{"compound": "Y2ScFe6Os3B6", "space_group": "C222", "method": "r2SCAN meta-GGA", "volume [Å³/atom]": 11.9}
{"compound": "Ge3WN4", "space_group": "P-1", "method": "r2SCAN meta-GGA", "density [g/cm³]": 6.60, "energy above competing phases [meV/atom]": 33, "cohesive energy [eV/atom]": 5.08}
{"compound": "AgAlTe2", "space_group": "Pmc21", "system": "(130) surface", "method": "r2SCAN meta-GGA", "surface energy [J/m2]": 0.25}
{"compound": "FrK2As", "space_group": "Fm-3m", "method": "DFT (PBEsol)", "formation energy [eV/atom]": -0.25}
{"compound": "TaVNi4", "space_group": "P4/mmm", "method": "r2SCAN meta-GGA", "bulk modulus [GPa]": 225}
{"compound": "ScOsO4", "space_group": "I41md", "method": "HSE06 hybrid DFT", "mean altermagnetic splitting in HSE06 [eV]": 0.156}
{"compound": "Ni7(TeO3)6Cl2", "space_group": "R-3", "method": "r²SCAN+U", "calculated least direct gap [eV]": 3.44}
{"compound": "Cu3Be2O5", "space_group": "P4_2/mmc", "method": "r²SCAN+U", "bulk modulus [GPa]": 187}
{"compound": "Zn4NiO5", "space_group": "R3m", "method": "r²SCAN+U", "shear modulus [GPa]": 35, "Young's modulus [GPa]": 96}
{"compound": "YCuTe2", "space_group": "P3m1", "system": "(11-20) slab", "method": "r2SCAN meta-GGA", "surface energy [J/m2]": 0.53}
{"compound": "MoAl12", "space_group": "Im-3", "system": "(211) slab", "method": "r2SCAN meta-GGA", "surface energy [J/m2]": 1.29}
{"compound": "HfMoCo5ZnGa2", "space_group": "C2/m", "system": "double counting: fixed, bands: pbesol, kelvin: 600", "method": "PBEsol+DMFT at 600 K with a fixed double counting, paramagnetic", "paramagnet's gap by DMFT [eV]": 0.0, "mass enhancement by DMFT": 1.72, "electronic heat capacity coefficient γ by DMFT, per formula unit [mJ/(mol K²)]": 48.1, "paramagnet's largest lasting local moment along one axis by DMFT [μB]": 0.42, "largest instantaneous local moment along one axis by DMFT [μB]": 1.73}